First-principles data

- (001)-oriented anatase TiO₂ after surface hydroxylation (4.7 × 10¹⁴ terminal OH groups/cm²), intact adsorbed NEt3, surface coverage 0.78 nm⁻²: r2SCAN on r2SCAN+rVV10 geometries (remark: the real surface's full reconstruction is left out; at best metastable, as a reacted form is lower) ΔVL on adsorption with respect to the adsorbate-free substrate -0.66 eV
- clean AlN(10-10), adsorbed product of the step TiCl4 → TiCl3* + Cl*, surface coverage 1.08 nm⁻²: r2SCAN on r2SCAN+rVV10 geometries (remark: the product may have lower forms) ΔVL on adsorption with respect to the adsorbate-free substrate 1.00 eV
- clean wurtzite ZnO(10-10), adsorbed product of the step GaMe3 → GaMe2* + Me*, surface coverage 0.75 nm⁻²: r2SCAN on r2SCAN+rVV10 geometries (remark: the product may have lower forms) ΔVL on adsorption with respect to the adsorbate-free substrate -0.09 eV
- Cl-terminated Si(111) (one Cl per top-layer Si atom), reacted H2O2 (split into H2O (with no bond to the surface) and O (on Si)), surface coverage 0.87 nm⁻²: r2SCAN on r2SCAN+rVV10 geometries (remark: other products may be lower) ΔVL on adsorption with respect to the adsorbate-free substrate 0.11 eV
- hydrogen-free diamond(100) (2×1) symmetric-dimer surface, reacted SiMe3(NMe2) (split into C4H12NSi (on C) and CH3 (on C)), surface coverage 0.99 nm⁻²: r2SCAN on r2SCAN+rVV10 geometries (remark: other products may be lower) ΔVL on adsorption with respect to the adsorbate-free substrate -1.30 eV
- NH₂/NH-terminated β-Si₃N₄(0001) with 6.0 NH₂ nm⁻² and 6.0 NH nm⁻², adsorbed product of the step N-H* + VO(OiPr)3 → N-VO(OiPr)2* + iPrOH, surface coverage 0.67 nm⁻²: r2SCAN on r2SCAN+rVV10 geometries (remark: the product may have lower forms) ΔVL on adsorption with respect to the adsorbate-free substrate 0.24 eV
- amorphous HfO2 with 6.7 OH per nm², intact adsorbed CH2, coverage 0.84 per nm²: r2SCAN on r2SCAN+rVV10 geometries (remark: one small patch, and a learned potential made the glass; at best metastable, as a reacted form is lower; a bond of the surface opens) ΔVL on adsorption with respect to the adsorbate-free substrate 0.02 eV
- amorphous Ta₂O₅ surface with OH at an areal density of 4.7 nm⁻², adsorbed product of the step O-H* + O-Hf(NEtMe)3* → (O)2Hf(NEtMe)2* + HNEtMe (earlier: Hf(NEtMe)4 binds at O-H and loses NEtMe as HNEtMe), surface coverage 0.79 nm⁻²: r2SCAN on r2SCAN+rVV10 geometries (remark: one small patch, and a learned potential made the glass; the surface is metastable, as it has a lower form; the product may have lower forms) ΔVL on adsorption with respect to the adsorbate-free substrate -0.24 eV
- α-cristobalite SiO2(101) with 4.9 single silanols per nm², adsorbed product of the step O-H* + BBr3 → O-BBr2* + HBr, coverage 0.61 per nm²: r2SCAN on r2SCAN+rVV10 geometries (remark: the product may have lower forms) ΔVL on adsorption with respect to the adsorbate-free substrate 0.12 eV
- amorphous InGaZnO₄ surface with OH at an areal density of 6.9 nm⁻², adsorbed product of the step O-H* + O-SiH(NMe2)2* → (O)2SiH(NMe2)* + HNMe2 (earlier: SiH(NMe2)3 binds at O-H and loses NMe2 as HNMe2), surface coverage 0.86 nm⁻²: r2SCAN on r2SCAN+rVV10 geometries (remark: one small patch, and a learned potential made the glass; the surface is metastable, as it has a lower form; the product may have lower forms) ΔVL on adsorption with respect to the adsorbate-free substrate 0.11 eV
- clean surface of Al₂O₃ in the amorphous phase, intact adsorbed AlCl3, surface coverage 0.90 nm⁻²: r2SCAN on r2SCAN+rVV10 geometries (remark: one small patch, and a learned potential made the glass; partly dissociated, with a bond stretched by over 18%; a bond of the surface opens) ΔVL on adsorption with respect to the adsorbate-free substrate 0.28 eV
- bare Si0.5Ge0.5(100), with buckled dimers (p(2×2)), intact adsorbed aniline, coverage 0.82 per nm²: r2SCAN on r2SCAN+rVV10 geometries (remark: one random arrangement of the alloy) ΔVL on adsorption with respect to the adsorbate-free substrate -0.96 eV